First-principles data

Task: estimate the DFT-HSE06 result for the (001) surface of In2Al (C2/c) (8.9 Å film).
Answer: work function 3.92 eV

Q: What does DFT-HSE06 give for S substituting for O in Ca4PdO6 (R-3c) (1 in 24)?
A: The lattice constant a is 9.405 Å, the lattice constant c is 11.29 Å, the mean distance from the doped site to its nearest neighbour is 2.270 Å and the change in volume per atom is 3.032 %.

Task: estimate the mTASK result for the (001) surface of Y5InTe4 (I4/m) (9.1 Å film).
Answer: calculated band gap 0.00 eV

Task: estimate the DFT-r2SCAN result for a neutral In monovacancy (next to 10 In and 2 Y) in cubic Y-In compound YIn7 (Fm-3m) (32-atom supercell, Y-rich conditions).
Answer: formation energy 0.26 eV

Task: estimate the r2SCAN+D3(BJ) result for a neutral Se monovacancy (site 2 of 4) in monoclinic SnPt2S2Se4 (Cm) (36-atom supercell, referenced to the pure elements).
Answer: formation energy 2.24 eV

Q: What does DFT-PBEsol give for the (001) surface of SmOF (Pnma) (3.4 Å film) (remark: doubtful: the gap is so narrow that the bands may be crossed or inverted)?
A: The calculated band gap is 0.03 eV.

Q: What does optB86b-vdW give for the (001) rock-salt PuSb surface (film thickness 9.2 Å)?
A: The calculated band gap is 0.00 eV.

Task: estimate the PBEsol+SOC result for the (001) orthorhombic Fe-Al compound Fe5Al6 surface (Immm) (film thickness 5.9 Å).
Answer: density of states within about 0.2 eV of the Fermi level 0.740 states/eV per atom, largest spin moment on one atom 2.074 μB and largest orbital moment on one atom, in size 0.079 μB

Task: estimate the DFT-r2SCAN result for a neutral Cd monovacancy (next to 1 S and 3 Se) in monoclinic Cd2Hg2SSe3 (Pm) (32-atom simulation cell).
Answer: mean outward shift of the defect site's first shell of neighbours -0.189 Å and largest shift of a host atom 0.276 Å

Q: What does DFT-HSE06 give for the (11-20) trigonal Fe-Co-Pt-Ni compound Fe2Co2PtNi surface (P-3m1) (film thickness 8.1 Å) (remark: doubtful: it includes the strain energy of another functional's geometry)?
A: The surface energy is 2.07 J/m².

Q: What does PET-OMat-S (machine-learned potential) give for a neutral Al-on-B antisite in Ga4AlBP6 (P3m1) (48-atom cell, from the pure elements)?
A: The formation energy is -2.15 eV.

Task: estimate the optB88-vdW result for Cu incorporated on the Si sublattice in akimotoite (MgSiO3) (R-3) (1 out of 8).
Answer: net spin moment of the cell 1 μB and largest spin moment on one atom 0.403 μB